Computed values

Calculations on intermetallic RhPt2Ga2(10-10) (P-3m1) (10.7 Å film) with LDA (remark: doubtful: it includes the strain energy of another functional's geometry) yield a surface energy of 2.28 J/m².

Calculations on HfZr3Sb2P2(11-20) (P3m1) (9.5 Å film) with SG4 (remark: doubtful: it includes the strain energy of another functional's geometry) yield a surface energy of 1.83 J/m².

Calculations on the (100) surface of stannite CuZn2InS4 (I-42m) (5.4 Å film) with r2SCAN+D3(BJ)-ATM+SOC (remark: doubtful: it includes the strain energy of another functional's geometry) yield a surface energy of 1.47 J/m².

Calculations on the (11-20) face of titanium gallium carbide (Ti2GaC) (R-3m) (4.6 Å film) with LDA (remark: doubtful: it includes the strain energy of another functional's geometry) yield a surface energy of 2.76 J/m².

With r2SCAN, we obtain for the (100) surface of HfFeGe (I4/mmm) (3.7 Å film) (remark: doubtful: it includes the strain energy of another functional's geometry) a surface energy of 2.30 J/m².

Calculations on the (010) face of ruthenium iridium oxide (RuIrO4) (Cmmm) (9.5 Å film) with SevenNet-l3i5 (machine-learned potential) yield a surface energy of 1.13 J/m².

With PBEsol, we obtain for intermetallic Ni2AgIn(10-10) (P-3m1) (5.8 Å film) a surface energy of 1.45 J/m².

With vdW-DF2, we obtain for Tl5Cl3Br2(010) (C2/m) (6.6 Å film) (remark: doubtful: it includes the strain energy of another functional's geometry) a surface energy of 0.25 J/m².

With PET-OMAD-S (machine-learned potential), we obtain for the (11-20) surface of Hf2ZrTiN4 (P3m1) (4.6 Å film) a surface energy of 2.55 J/m².

Calculations on intermetallic Zr6PtPd(100) (I4/mmm) (7.0 Å film) with r2SCAN+D3(BJ)-ATM (remark: doubtful: it includes the strain energy of another functional's geometry) yield a surface energy of 1.92 J/m².

With MACE-MPA-0 (machine-learned potential), we obtain for the (001) face of titanium niobium silicide (TiNbSi4) (C2/m) (21.5 Å film) a surface energy of 1.90 J/m².

Calculations on the (101) face of cesium rhodium arsenide (CsRh2As2) (I4/mmm) (3.8 Å film) with SevenNet-l3i5 (machine-learned potential) yield a surface energy of 0.66 J/m².

Calculations on intermetallic TiTaMo2(110) (P4mm) (6.7 Å film) with r2SCAN yield a surface energy of 2.68 J/m².

Calculations on the (010) surface of AgHgSI (P212121) (3.8 Å film) with HSE06 yield a surface energy of 0.07 J/m².

Calculations on the (010) face of calcium magnesium sulfide (CaMg2S3) (Immm) (5.4 Å film) with HISS (remark: doubtful: it includes the strain energy of another functional's geometry) yield a surface energy of 0.39 J/m².

Calculations on ScCo2BSi(100) (I4mm) (5.4 Å film) with vdW-DF2 (remark: doubtful: it includes the strain energy of another functional's geometry) yield a surface energy of 2.08 J/m².